Computed values

crystal & system & functional & remark & result \\
\hline
bare (110) surface of InAs & band of the antisymmetric Mo-O stretch of O bonded to In and Mo (one mode per cell) at the reacting site after the step MoO2Cl2 → MoO2Cl* + Cl*, 1.6 nm² surface cell & r2SCAN+rVV10 & the product may have lower forms & mean internuclear distance r of the bonds taking part in the stretch 1.721 angstrom; Cartesian interatomic force constant along the bond 39.2 eV/Å² \\
alpha-cristobalite SiO₂(101) with mixed OSiMe3/OH termination (2.4 and 2.4 groups/nm², respectively) & band of the symmetric C-H stretch of CH3 bonded to Si (5 modes per cell) at the reacting site after the step O-H* + SiMe3(NMe2) → O-SiMe3* + HNMe2, 1.6 nm² surface cell & rev-vdW-DF2 & one of several forms of this termination; the product may have lower forms & mean internuclear distance r of the bonds taking part in the stretch 1.103 angstrom \\
otherwise H-passivated (110) surface of Si & band of the Si-H stretch of SiH bonded to three Si (2 modes per cell) beside the reacting site before the step Si2H6(g) → SiH3* + SiH3* (at two bonded surface atoms (bare Ge and bare Ge)), 1.3 nm² surface cell & rev-vdW-DF2 & - & mean internuclear distance r of the bonds taking part in the stretch 1.509 angstrom \\
β-Si₃N₄(0001) with surface densities of 6.0 nm⁻² for NH₂ and 6.0 nm⁻² for NH & band of the N-H stretch of hydrogen-bonded NH2 bonded to Hf and Si (the lower in wavenumber of 2 such; one mode per cell) at the reacting site before the step N-HfCl2(NH2)* + NH3 → N-HfCl(NH2)2* + HCl (earlier: HfCl4 binds at N-H and loses Cl as HCl, then NH3 replaces the grafted group's Cl with NH2, releasing HCl), 1.5 nm² surface cell & PBEsol & - & mean internuclear distance r of the bonds taking part in the stretch 1.052 angstrom \\
(1̄11) facet of monoclinic HfO₂ hydroxylated to 2.3 terminal and 2.3 bridging OH sites per nm² & band of the C-C stretch of CH2 bonded to C and Si (mixed with the rock of CH3 bonded to C; wag of CH2 bonded to C and Si; the higher in wavenumber of 2 such; one mode per cell) at the reacting site after the step O-H* + Si(nPr)Cl3 → O-Si(nPr)Cl2* + HCl, 1.3 nm² surface cell & rev-vdW-DF2 & the product may have lower forms & mean internuclear distance r of the bonds taking part in the stretch 1.533 angstrom \\
clean Ru(0001) surface & band of the C-C stretch of CH3 bonded to C (mixed with the rock of CH3 bonded to C; the higher in wavenumber of 2 such; one mode per cell) at the reacting site after the step AlMe2(OiPr) → AlMe(OiPr)* + Me*, 1.0 nm² surface cell & r2SCAN+rVV10 & the product may have lower forms & mean internuclear distance r of the bonds taking part in the stretch 1.516 angstrom; Cartesian interatomic force constant along the bond 18.3 eV/Å²; portion of the band attributable to the stated motion 56 % \\
one-third dissociated H₂S monolayer on zinc-blende ZnS(110) (one molecule per surface Zn, fragments SH and H) & band of the S-H stretch of weakly hydrogen-bonded SH2 bonded to Zn (the higher in wavenumber of 2 such; one mode per cell) at the reacting site before the step S-H* + MoO2Cl2 → S-MoO2Cl* + HCl, 1.2 nm² surface cell & rev-vdW-DF2 & - & mean internuclear distance r of the bonds taking part in the stretch 1.380 angstrom \\
a-InGaZnO₄ with 6.9 surface OH sites per nm² & band of the O-H stretch of OH bonded to Ga (one mode per cell) at the reacting site before the step O-GaMe2* + H2O → O-GaMe(OH)* + CH4 (earlier: GaMe3 binds at O-H and loses Me as CH4), 1.2 nm² surface cell & rev-vdW-DF2 & one small patch, and a learned potential made the glass & mean internuclear distance r of the bonds taking part in the stretch 0.973 angstrom \\
otherwise clean Si0.75Ge0.25(001)-2×1 & band of the Si-Cl stretch of Cl bonded to Si (one mode per cell) at the reacting site before the step Cl* + H* → HCl(g) (at the two atoms of one dimer (Si-Cl and Si-H)), 2.4 nm² surface cell & rev-vdW-DF2 & - & mean internuclear distance r of the bonds taking part in the stretch 2.100 angstrom \\
clean Rh(111) surface & band of the antisymmetric Rh-O stretch of O bonded to C and three Rh (mixed with the skeletal bend at Rh bonded to O and 9 Rh; the higher in wavenumber of 2 such; one mode per cell) at the reacting site before the step OMe* + H* → MeOH (earlier: MeOH dissociates at a bond to H), 1.0 nm² surface cell & r2SCAN+rVV10 & - & mean internuclear distance r of the bonds taking part in the stretch 2.101 angstrom; Cartesian interatomic force constant along the bond 5.5 eV/Å²; portion of the band attributable to the stated motion 62 % \\
hydroxylated (0001) surface of α-Al₂O₃ at a bridging OH coverage of 15.3 nm⁻² & band of the O-H stretch of weakly hydrogen-bonded OH bonded to two Al (the lower in wavenumber of 2 such; one mode per cell) at the reacting site before the step O-SiMe3* + TiCl4 → O-TiCl3* + SiMe3Cl (earlier: SiMe3(NMe2) binds at O-H and loses NMe2 as HNMe2), 1.4 nm² surface cell & PBEsol & - & mean internuclear distance r of the bonds taking part in the stretch 0.969 angstrom \\
GaN(10-10), with one NH2 on each top Ga and one H on each top N & band of the Ga-N stretch of NH bonded to Ga and Hf (mixed with the Ga-N stretch of NH2 bonded to Ga and Hf; one mode per cell) at the reacting site after the step N-H* + HfCl4 → N-HfCl3* + HCl, 1.0 nm² cell & PBEsol & the product may have lower forms & mean internuclear distance r of the bonds taking part in the stretch 1.895 angstrom \\